Computed values

Within r²SCAN, the (101̄2) facet of hexagonal GaNiMn is found to have a specific surface energy of 1.56 J m⁻².